Simulation summary

[DFT (r2SCAN)] orthorhombic N₂TiZn (space group Pna2₁): bulk modulus = 171 GPa
[DFT (r2SCAN)] cubic Ga₂NSc₆ (space group Fm-3m) (remark: the magnetic order is undecided): net magnetic moment = 0.12 μB per atom
[DFT (r2SCAN)] Gd2O2(SeO4) (space group I-42m): density = 6.44 g/cm³, energy above competing phases = 71 meV/atom, cohesive energy = 5.51 eV/atom
[DFT (r2SCAN)] orthorhombic MnPt₅ (space group Cmmm), (1 3 1) surface plane: adsorption energy of H by r2SCAN = -0.58 eV, adsorption energy of OOH by r2SCAN = 3.718 eV, adsorption energy of H less that of OOH by r2SCAN = -4.30 eV
[r²SCANh] rhombohedral As₁₂BGa₁₅P₄ (space group R3m): formation energy = -0.45 eV per atom
[r²SCAN+D4] 1T-S₂Zr (space group P-3m1): net magnetic moment = 0.00 μB per atom
[DFT (r2SCAN)] orthorhombic Ba₂P₂Zn (space group Ibam): net magnetic moment = 0.00 μB per atom
[DFT (r2SCAN)] Sc7As2Te2 (space group Imm2): calculated band gap = 0.00 eV
[DFT (r2SCAN)] orthorhombic NSnZr₃ (space group Cmcm): shear modulus = 70 GPa, Young's modulus = 180 GPa
[r²SCAN+rVV10] InAsTe3 (space group Cm): calculated least direct gap = 0.91 eV
[DFT (r2SCAN)] ZrOsP (space group Pnma): calculated band gap = 0.00 eV [measured: ZrOsP (phase not stated): band gap 0 eV (a metal, no gap)]
[DFT (r2SCAN)] orthorhombic Ga₆Mn₂Sc₃ (space group Pnma) (remark: the magnetic order is undecided): largest atomic moment = 3.52 μB, magnetisation = 0.00 T, size of the spin polarisation at Fermi level = 0.00 %, lead of parallel spins over the best other order = -2 meV per magnetic atom